At the HSE06@PBE level, Al2PAs (space group No. 115) shows a calculated smallest direct gap of 2.132 eV.